Computed values

compound; space group; functional; theoretical minimum vertical band gap [eV]
tetragonal SrPbSe2; P4/mmm; r2SCAN; 1.176